Computed values

* InAlP₂ [P4̄m2, tetragonal], Au in an interstitial position: DFT-r2SCAN (remark: this charge state isn't settled) Bader charge on Au for defect charge state q = +1 -0.45 e, Bader charge on Au for defect charge state q = -1 -0.35 e